{"formula": "MgSiO3 in non-crystalline form", "case": "reaction Mg-O + H2O → Mg-OH + H-O of one molecule with one Mg-O bond, at one 3.04 Å bond picked as typical, with the attacked Mg bonded to 5 O, and the leaving O to 2 Si at angles of 77° and 149° to the bond", "xc": "r²SCAN+rVV10", "remark": "a learned potential made the glass; other bonds change too; counted from a lower form of the glass", "zero-point energy correction to the pre-reaction complex energy (relative to the free gas and the empty glass) [eV]": 0.12}
{"formula": "amorphous SiCN:H with a hydrogen content of 39 at.% (simulation cell Si36N22C28H54)", "case": "reaction Si-C + H2O → Si-OH + H-C of one molecule with one Si-C bond, scissile bond 1.91 Å, one site picked for a low-lying TS, Si reaction center bound to 1 N and 3 C, departing C bound to 4 Si at 99°, 102° and 108° from the scissile bond", "xc": "r²SCAN+rVV10", "remark": "the glass is a bond-switching model", "zero-point energy correction to the pre-reaction complex energy (relative to the free gas and the empty glass) [eV]": 0.08, "change in zero-point energy on reaction (from the free molecule and the empty glass) [eV]": 0.09}
{"formula": "amorphous SiOCN with 11 at.% H (Si40O40N18C10H14 model)", "case": "reaction Si-O + HF → Si-F + H-O of one molecule with one Si-O bond, at one 1.65 Å bond picked for a low transition state, with the attacked Si bonded to 1 O, 2 N and 1 C, and the leaving O to 2 Si at an angle of 121° to the bond", "xc": "r²SCAN+rVV10", "remark": "the glass is a bond-switching model", "zero-point energy correction to the pre-reaction complex energy (relative to the free gas and the empty glass) [eV]": 0.07, "change in zero-point energy on reaction (from the free molecule and the empty glass) [eV]": 0.10}
{"formula": "HfO2 in non-crystalline form", "case": "reaction Hf-O + H2O → Hf-OH + H-O of one molecule with one Hf-O bond, single typical site: bond length 2.48 Å, Hf under attack with 7 O neighbors, departing O with 3 Hf neighbors and angles to the bond of 96° and 138°", "xc": "r²SCAN+rVV10", "remark": "a learned potential made the glass; other bonds change too; includes a lasting rearrangement of the glass", "zero-point energy correction to the pre-reaction complex energy (relative to the free gas and the empty glass) [eV]": 0.12, "ZPE correction to the TS energy (relative to the gas-phase molecule and the empty glass) [eV]": 0.04}
{"formula": "p-OSG (SiCOH) with 2 CH3 per 3 Si (cell composition Si27C18O45H54)", "case": "reaction Si-O + H2O → Si-OH + H-O of one molecule with one Si-O bond, scissile bond 1.63 Å, one site picked for low product energy, Si reaction center bound to 3 O and 1 C, departing O bound to 2 Si at 160° from the scissile bond", "xc": "r²SCAN+rVV10", "remark": "the glass is a bond-switching model", "zero-point energy correction to the pre-reaction complex energy (relative to the free gas and the empty glass) [eV]": 0.07, "change in zero-point energy on reaction (from the free molecule and the empty glass) [eV]": 0.11}
{"formula": "amorphous SiBCN with 8% H (modelled as Si28B24N54C8H10)", "case": "reaction Si-N + H2 → Si-H + H-N of one molecule with one Si-N bond, at one 1.97 Å bond picked for a low transition state, with the attacked Si bonded to 4 N, and the leaving N to 1 B and 3 Si at angles of 82°, 106° and 126° to the bond", "xc": "r²SCAN+rVV10", "remark": "the glass is a bond-switching model; this glass's gap and easiest reactions may be those of defects", "zero-point energy correction to the pre-reaction complex energy (relative to the free gas and the empty glass) [eV]": 0.05, "ZPE correction to the TS energy (relative to the gas-phase molecule and the empty glass) [eV]": 0.14, "change in zero-point energy on reaction (from the free molecule and the empty glass) [eV]": 0.32}
{"formula": "Zr2Al2O7 in non-crystalline form", "case": "reaction Al-O + H2O → Al-OH + H-O of one molecule with one Al-O bond, local environment of one typical 2.08 Å bond: 5 O around the attacked Al, 2 Al and 2 Zr around the departing O, with angles of 91°, 94° and 109° to the bond at the latter", "xc": "r²SCAN+rVV10", "remark": "a learned potential made the glass; other bonds change too", "zero-point energy correction to the pre-reaction complex energy (relative to the free gas and the empty glass) [eV]": 0.10, "ZPE correction to the TS energy (relative to the gas-phase molecule and the empty glass) [eV]": 0.03, "change in zero-point energy on reaction (from the free molecule and the empty glass) [eV]": 0.14}
{"formula": "borosilicate glass with four B to 15 Si (modelled as Si30B8O72)", "case": "reaction B-O + NH3 → B-NH2 + H-O of one molecule with one B-O bond, at one 1.36 Å bond picked as typical, with the attacked B bonded to 3 O, and the leaving O to 1 B and 1 Si at an angle of 145° to the bond", "xc": "r²SCAN+rVV10", "remark": "the glass is a bond-switching model; other bonds change too", "zero-point energy correction to the pre-reaction complex energy (relative to the free gas and the empty glass) [eV]": 0.18}